CH$_3$C(CH$_2$)CH$_2$ + O → CH$_3$C(CH)CH$_2$ + OH reaction with all species adsorbed on Mo(321)
functional: harmonic transition-state theory on rev-vdW-DF2
remark: this method missed its lab check on barriers
log10 of the forward rate constant in s⁻¹ (200 °C, per site at unit coverages): 0.3
log10 of the forward rate constant in s⁻¹ (300 °C, per site at unit coverages): 2.3
log10 of the forward rate constant in s⁻¹ (400 °C, per site at unit coverages): 3.8
log10 of the backward rate constant in s⁻¹ (300 °C, per site at unit coverages): 6.4

the reaction SiFN(CH3)2* → SiN(CH3)2* + F* on Ru/Si-terminated CsCl-type RuSi(110)
functional: harmonic transition-state theory on rev-vdW-DF2
remark: this method missed its lab check on barriers
log10 of the forward rate constant in s⁻¹ (200 °C): 5.0
log10 of the forward rate constant in s⁻¹ (300 °C): 6.6
log10 of the forward rate constant in s⁻¹ (400 °C): 7.7
log10 of the backward rate constant in s⁻¹ (300 °C, per site at unit coverages): 11.6

Ta(HF)(NH)F$_4$* → Ta(NH)F$_4$* + HF* on TaN(10$\bar{1}$1) (ε phase, N-term.)
functional: harmonic transition-state theory on rev-vdW-DF2
remark: this method missed its lab check on barriers; a bond is so stretched that an adsorbate may be little more than its pieces; freeing the products takes more than this barrier; no saddle was found on the path; a reactant or product has no intact minimum
log10 of the forward rate constant in s⁻¹ (200 °C): 13.0
log10 of the forward rate constant in s⁻¹ (300 °C): 13.1
log10 of the forward rate constant in s⁻¹ (400 °C): 13.1

cyclo[CCH(O)CHCHCHCH]* → CHCHCHCHCCHO* on Ir(211)
functional: harmonic transition-state theory on optB88-vdW//rev-vdW-DF2
remark: the same calculation in rev-vdW-DF2 missed its lab check on barriers
log10 of the forward rate constant in s⁻¹ (200 °C): 8.8
log10 of the forward rate constant in s⁻¹ (300 °C): 9.7
log10 of the forward rate constant in s⁻¹ (400 °C): 10.4
log10 of the backward rate constant in s⁻¹ (300 °C): -0.3